Calculated properties

- junction between germanium and Zn0.3125Mg0.6875S0.6875Se0.3125 grown on Ge(110): HSE06+SOC (remark: this method failed a lab check: barrier for electrons) conduction band discontinuity ΔEc (positive if higher in Zn0.3125Mg0.6875S0.6875Se0.3125) 0.258 eV
- titanium hydride (101) on BaAu2O4(100): r²SCAN+rVV10 shortest interfacial contact distance 1.95 angstrom, interface dipole -0.81 eV
- Ti3Rh5 on AlGaN2(0001): r²SCAN with HSE06 band edges (remark: this method failed its lab check) Schottky barrier Φn 1.76 eV, Schottky barrier Φp 2.42 eV
- rhombohedral alumina(0001) on rhodium(111): r²SCAN+rVV10 (remark: an idealized interface; this method failed its lab check) clamped-ion interfacial 1/C -1.6 m²/F, EOT increase with ions held fixed -0.6 angstrom
- crystalline HfMoC2 on amorphous ZrO2: DFT-r2SCAN (remark: a learned potential made the glass; this method failed its lab check) Φm,eff 3.965 eV
- P-3m1 Mg(OH)2(0001) on P63/mmc Ru(0001): r²SCAN+rVV10 (remark: an idealized interface; this method failed its lab check) clamped-ion interfacial 1/C -0.6 m²/F, EOT increase with ions held fixed -0.2 angstrom
- Ni2Si on Si(110), with segregated Sb: DFT-r2SCAN interfacial energy γ 1.10 J m-2
- YAg(110) on CaCd2Sb2(0001): r²SCAN+rVV10 (remark: this method failed a lab check: work of separation) work of interfacial separation 1.65 J m-2
- magnesium phosphide (110) deposited on YAG(110): r²SCAN+rVV10 with HSE06 band edges valence band discontinuity ΔEv (positive if higher in Mg3P2) 3.41 eV, conduction band discontinuity ΔEc (positive if higher in Mg3P2) -0.60 eV
- barium fluoride (111) on tungsten mononitride (0001): r²SCAN+rVV10 (remark: this method missed its lab check) zero-frequency relative permittivity of the film's bulk crystal in the out-of-plane direction 7.33, clamped-ion bulk permittivity of the film material in the film thickness direction 2.30
- triiron aluminide (110) on magnesium aluminate (110): r²SCAN+rVV10 (remark: this method failed a lab check: work of separation) work of interfacial separation 1.51 J m-2
- ruthenium aluminide (110) on niobium monoboride (111): r²SCAN+rVV10 work of separation (WoS) 4.30 J m-2, Wad (capped at 2γ_metal) 4.30 J m-2, Young–Dupré contact angle 54 °, vertical distance across the interface 1.82 angstrom